Calculated properties

Task: estimate the LDA result for the (10-10) surface of MgScCu2 (P63/mmc) (11.4 Å film).
Answer: work function φ 3.90 eV

Q: What does r2SCAN50 give for Na substituting for Mg in chalcopyrite MgSiP2 (I-42d) (1 in 16) (remark: doubtful)?
A: The net spin magnetic moment per cell is 1 μB.

Task: estimate the r²SCAN result for the point defect In_{Sn} (site 2 of 3) in tetragonal Pd-Sn compound Pd5Sn7 (I4mm) (substitution level 1/21).
Answer: energy of substitution -0.39 eV

Task: estimate the vdW-DF2 result for the point defect Cu_{i}^0 in orthorhombic K-Cd-Sn compound K2CdSn (Cmcm) (32-atom cell, μ_i = μ_i(pure element)) (remark: doubtful: it includes the strain energy of another functional's geometry).
Answer: formation energy 0.74 eV

Task: estimate the PBEsol result for a (010) thin film of Y-Pt-In compound YPt2In (thickness ≈ 9 Å, indices referred to the ordered cell, Ga substituted for the outermost In).
Answer: average nearest-neighbor distance 2.657 angstrom, vertical height h between the lowest and highest atoms 6.362 angstrom and nearest-neighbor distance between a substituted site and the rest of the film 2.516 angstrom

Task: estimate the HISS+SOC result for a (100) film of Pd2ZnIn2 (about 10 Å thick (on the ordered crystal's own axes)).
Answer: electronic density of states near the Fermi level (within about 0.2 eV) 0.347 states/eV per atom

Task: estimate the r2SCAN+D3(BJ)-ATM result for the point defect Zr_{Nb} in zeta-niobium(V) oxide (substitution level 1/8).
Answer: net spin magnetic moment per cell 1 μB and maximum site-projected spin moment 0.631 μB

Q: What does PBEsol give for the (110) surface of tetragonal Fe-Co-Ga compound Fe4CoGa (P4/mmm) (film 8.1 angstroms in thickness)?
A: The magnetization M is 1.85 Bohr magnetons per atom.

Task: estimate the r²SCAN result for the point defect Ag_{Hg} in cubic ordered Hg0.25Zn0.75S (P-43m) (substitution level 1/4).
Answer: lattice parameter a 5.505 angstrom, ⟨d_NN⟩ (dopant site, 4-fold coordination) 2.479 angstrom and volume change per atom -0.850 %

Q: What does r²SCAN give for triclinic Ba2HgPSb (P-1)?
A: The lattice parameter a is 4.726 angstrom, the length of lattice vector b is 8.033 angstrom and the c-axis length is 9.912 angstrom.

Q: What does HSE06 give for tetragonal ordered Bi3O4I0.5Cl0.5 (I4/mmm)?
A: The mixing enthalpy with respect to P4/mmm Bi3O4I and P4/mmm Bi3O4Cl is 5.494 meV/atom.

Q: What does HSE06 give for monoclinic MgAs2P2 (P21/c)?
A: The mean P–neighbor distance (2 nearest neighbors) is 2.271 angstrom and the mean As–neighbor distance (2 nearest neighbors) is 2.304 angstrom.

Q: What does HSE06 give for orthorhombic ordered Zn0.75Hg0.25S0.75Te0.25 (Amm2)?
A: The conduction-band effective mass is 0.15 m₀.

Q: What does HSE06 give for orthorhombic ordered In0.5Al0.5As0.5Sb0.5 (Pmn21)?
A: The ΔH_f is -0.34 eV atom⁻¹.

Q: What does r²SCAN give for the point defect In_{Pd} in monoclinic Mg-Pt-Pd compound MgPt5Pd2 (C2/m) (substitution level 1/8) (remark: doubtful)?
A: The energy of substitution is -1.46 eV.

Task: estimate the PBEsol result for the (10-11) surface of rhombohedral Ta-Nb-Co compound Ta3Nb4Co6 (R-3m) (film 8.4 angstroms in thickness).
Answer: work function φ 4.24 eV

Q: What does r²SCAN give for the point defect V_{Lu}^0 (8-fold site) in hexagonal Lu-Tl compound Lu5Tl3 (P63/mcm) (cell size N_atoms = 32)?
A: The average outward relaxation of the first-neighbor shell around the defect is -0.119 angstrom and the maximum displacement of a host atom from its unrelaxed position is 0.149 angstrom.

Q: What does PBEsol give for L12 PtAu3 (Pm-3m)?
A: The incompressibility is 200 GPa.

Task: estimate the PBEsol result for the (010) surface of RuNiCu (Imm2) (7.2 Å film).
Answer: electronic density of states near the Fermi level (within about 0.2 eV) 1.315 states/eV per atom, near-E_F spin polarization -17.89 % and maximum site-projected spin moment 0.613 μB

Task: estimate the LDA+SOC result for cubic scandium mononitride.
Answer: electronic density of states near the Fermi level (within about 0.4 eV) 0.043 states/eV per atom

Task: estimate the r²SCAN result for the point defect V_{In}^0 (10-fold site) in orthorhombic Sr-In compound Sr2In3 (Fdd2) (cell size N_atoms = 30).
Answer: electronic density of states near the Fermi level (within about 0.4 eV) 0.513 states/eV per atom

Task: estimate the HSE06 result for the point defect Hf_{Al} (site 2 of 2) in monoclinic CaAl2O4 (monocalcium aluminate) (P21/m) (substitution level 1/8).
Answer: calculated largest spacing between adjacent energy levels near the Fermi level 5.249 eV, calculated energy gap between occupied and unoccupied states 0.907 eV, net spin magnetic moment per cell 1 μB and maximum site-projected spin moment 0.113 μB

Task: estimate the LDA result for the (010) surface of CaTi2N3 (Immm) (4.1 Å film) (remark: doubtful: it includes the strain energy of another functional's geometry).
Answer: surface energy σ 1.67 J/m²

Task: estimate the PBEsol result for a (10-10) thin film of manganese copper germanide Mn3Cu4Ge2 (thickness ≈ 12 Å, indices referred to the ordered cell, Ni substituted for the outermost Cu).
Answer: electronic density of states near the Fermi level (within about 0.2 eV) 0.608 states/eV per atom, near-E_F spin polarization -18.20 % and maximum site-projected spin moment 3.499 μB